Calculated properties

With r2SCAN+U+rVV10, we obtain for Ta₂CoF₁₂ [#2] a n(Co 3d) per atom summed over filled states of 7.1, a centroid of the occupied Co 3d PDOS (E_VBM = 0) of -2.01 eV, a n(Ta 5d) per atom summed over filled states of 2.0, a centroid of the occupied Ta 5d PDOS (E_VBM = 0) of -5.22 eV, a n(F 2p) per atom summed over filled states of 5.5 and a centroid of the occupied F 2p PDOS (E_VBM = 0) of -3.84 eV.

With r2SCAN, we obtain for Ga₁₂PdSm₂ [#125] a n(Sm 5d) per atom summed over filled states of 2.2, a DOS-weighted average of E − E_F over occupied Sm 5d states of -2.73 eV, a n(Pd 4d) per atom summed over filled states of 9.2, a DOS-weighted average of E − E_F over occupied Pd 4d states of -4.37 eV, a n(Ga 4s) per atom summed over filled states of 1.0 and a DOS-weighted average of E − E_F over occupied Ga 4s states of -6.73 eV.

Calculations on BaSrGeO4 [P21/m] with r2SCAN yield a n(O 2p) per atom summed over filled states of 5.2 and a centroid of the occupied O 2p PDOS (E_VBM = 0) of -1.44 eV.

With r2SCAN+rVV10, we obtain for Y₄N₂Te₃ [#14] a n(Te 5p) per atom summed over filled states of 4.7 and a centroid of the occupied Te 5p PDOS (E_VBM = 0) of -1.94 eV.

With r2SCAN, we obtain for InPd₄Ge [#62] a n(Ge 4s) per atom summed over filled states of 1.4, a DOS-weighted average of E − E_F over occupied Ge 4s states of -9.41 eV, a n(Ge 4p) per atom summed over filled states of 2.7 and a DOS-weighted average of E − E_F over occupied Ge 4p states of -4.29 eV.

With r2SCAN, we obtain for AuPt₂RhBa₈ [#10] a n(Au 5d) per atom summed over filled states of 9.8 and a DOS-weighted average of E − E_F over occupied Au 5d states of -4.80 eV.

Calculations on AlGa₂Au₄Ba [#166] with r2SCAN yield a n(Ga 4p) per atom summed over filled states of 2.4, a DOS-weighted average of E − E_F over occupied Ga 4p states of -3.34 eV, a n(Al 3p) per atom summed over filled states of 2.3 and a DOS-weighted average of E − E_F over occupied Al 3p states of -4.76 eV.

With r2SCAN, we obtain for ZnRh₅Ti₂B₂ [#127] a n(B 2p) per atom summed over filled states of 2.5 and a DOS-weighted average of E − E_F over occupied B 2p states of -4.91 eV.

With r2SCAN, we obtain for LaPb₄Sb₃O₁₃ [#160] a n(O 2p) per atom summed over filled states of 5.0 and a centroid of the occupied O 2p PDOS (E_VBM = 0) of -2.34 eV.

Calculations on AlHoGe [#63] with r2SCAN yield a n(Ge 4p) per atom summed over filled states of 3.0 and a DOS-weighted average of E − E_F over occupied Ge 4p states of -3.02 eV.

Calculations on K2BaPu2O7 [I4/mmm] with r2SCAN+U yield a n(K 3p) per atom summed over filled states of 6.0, a centroid of the occupied K 3p PDOS (E_VBM = 0) of -12.65 eV, a n(Ba 5p) per atom summed over filled states of 5.9, a centroid of the occupied Ba 5p PDOS (E_VBM = 0) of -11.43 eV, a n(Pu 6d) per atom summed over filled states of 1.6 and a centroid of the occupied Pu 6d PDOS (E_VBM = 0) of -3.31 eV.

Calculations on Sn₅Au₆Nd₃ [#59] with r2SCAN yield a n(Sn 5p) per atom summed over filled states of 2.9 and a DOS-weighted average of E − E_F over occupied Sn 5p states of -3.24 eV.